Computed values

Crystal; Symmetry; Functional; Ratio of absorption cross-section to particle volume for a small sphere suspended in water at wavelengths of 400 to 700 nm [μm²/μm³]; Ratio of absorption cross-section to particle volume for a small sphere suspended in water at wavelengths of 700 to 1350 nm [μm²/μm³]
BaLa2Ni4Ga2; C2/m; r²SCAN; 17; 5.7
Ba2Mg6Al3; P-62m; r²SCAN; 19; 7.1
Hf3Zn3Al; Imm2; r²SCAN; 17; 6.7
TaCoZn2; P4mm; r²SCAN; 13; 5.3
Sc2Mg2Pd3; R-3m; r²SCAN; 26; 5.1
Ba2ZnInN; P21/m; r²SCAN+rVV10; 23; 11
Hf4Ru3Ir; I4/mmm; r²SCAN; 12; 6.5
Fe5AlSi4; P4/mmm; r²SCAN; 12; 6.0
Sn6As2Se3S; C2/m; r²SCAN+rVV10; 8.4; 3.9
V2W5Mo5; C2/m; r²SCAN; 10; 4.1
MnPdAuZn; I-4m2; r²SCAN; 20; 5.2
V6CoAs; Pm-3; r²SCAN; 11; 2.6